Computed values

r2SCAN run on TmCo3B2 (P6/mmm), (11-20) surface, ending in 2 Co over TmCoB2 finished: work function φ = 4.22 eV
r2SCAN run on MgIn₈(100) slab (#139), terminated by 3 In, with MgIn₂ beneath finished: work function φ = 4.02 eV
r2SCAN run on Ni₉AlB₈(111) slab (#63), Ni-terminated, with B beneath finished: work function φ = 5.05 eV
r2SCAN run on G-phase Ti₆Ni₇Al₁₆(111) slab, terminated by 3 Al, with Ni₄Al₂ beneath finished: work function φ = 4.54 eV
r2SCAN run on HoNiGe₂(131) slab (#63), Ni-terminated, with Ge beneath finished: work function φ = 4.16 eV
r2SCAN run on CeRuB₂(101) slab (#62), Ru-terminated, with 2 Ce beneath finished: work function φ = 2.53 eV
r2SCAN run on Zr₅Sb₃(001) slab (#62), terminated by 2 Sb, with Zr beneath finished: work function φ = 4.06 eV
r2SCAN run on TbCu4Al8 (I4/mmm), (110) surface, ending in half a plane of Al over TbCu2 finished: work function φ = 3.96 eV
r2SCAN run on Ba4LaO5 (I4), (101) surface, ending in Ba over O, Ba, O and La finished: work function φ = 2.38 eV
r2SCAN run on La₂Ni₂Al(001) slab (#15), La-terminated, with 2 Ni beneath finished: work function φ = 2.19 eV
r2SCAN run on LaMnCoSi2 (I-4m2), (103) surface, ending in half a plane of Mn over Si finished: work function φ = 3.51 eV
r2SCAN run on SrPtAs(101̄2) slab (#194), PtAs-terminated, with 2 Sr beneath finished: work function φ = 3.74 eV
r2SCAN run on SrLaZn₁₀(011) slab (#47), terminated by 2 Zn, with 4 Zn beneath finished: work function φ = 4.12 eV
r2SCAN run on Pt2HfSi (Cmcm), (100) surface, ending in Pt2HfSi over Pt2HfSi finished: work function φ = 4.43 eV
r2SCAN run on YRu₃Si₂(112̄1) slab (#191), Ru-terminated, with YRu₂Si₂ beneath finished: work function φ = 4.48 eV
r2SCAN run on Sr₆Ge₅N₂(001) slab (#59), terminated by 2 Sr, with Ge beneath finished: work function φ = 1.78 eV
r2SCAN run on Zr₂Co₁₂P₇(101̄0) slab (#174), Co-terminated, with P, Co and Co beneath finished: work function φ = 4.75 eV
r2SCAN run on Sc₃PdPt₂In₃(112̄1) slab (#189), terminated by 2 Pt, with 2 Sc beneath finished: work function φ = 3.97 eV
r2SCAN run on Sr₂Pt₃AuGa₄(001) slab (#115), Ga-terminated, with PtAu beneath finished: work function φ = 4.48 eV
r2SCAN run on YRh4ZnIn2 (P4/mmm), (101) surface, ending in Rh over YZn finished: work function φ = 3.53 eV
r2SCAN run on AlB2-type BaGa₂(0001) slab, Ba-terminated, with 2 Ga beneath finished: work function φ = 2.86 eV
r2SCAN run on Sr3FeRhO7 (I4mm), (101) surface, ending in O over RhO, O and Sr finished: work function φ = 4.82 eV
r2SCAN run on YTi₂Al₄(110) slab (#139), YAl₂-terminated, with Al beneath finished: work function φ = 3.92 eV
r2SCAN run on Hf₂InC MAX phase(0001) slab, Hf-terminated, with C beneath finished: work function φ = 4.72 eV
r2SCAN run on YbAu₂Si₂(001) slab (#139), terminated by half a plane of Au, with Si beneath finished: work function φ = 4.57 eV
r2SCAN run on Lu₅Ru₂O₁₂(001) slab (#12), terminated by half a plane of Ru, with 2 O beneath finished: work function φ = 5.70 eV
r2SCAN run on Sc2S (P4/nmm), (110) surface, ending in Sc2S over Sc2S finished: work function φ = 3.12 eV
r2SCAN run on Gd₃ZnO(100) slab (#221), GdZn-terminated, with Gd₂O beneath finished: work function φ = 2.51 eV
r2SCAN run on Pd₄Si(110) slab (#65), Pd-terminated, with Pd and Si beneath finished: work function φ = 4.57 eV
r2SCAN run on delta′-NbN (P63/mmc), (0001) surface, ending in half a plane of Nb over N finished: work function φ = 4.05 eV; vs experiment: NbN (phase not stated): work function = 3.92 eV
r2SCAN run on LaZn2GaAl (Imm2), (001) surface, ending in half a plane of La over Zn finished: work function φ = 2.23 eV
r2SCAN run on TiW(011) slab (#59), terminated by half a plane of Ti, with TiW beneath finished: work function φ = 3.66 eV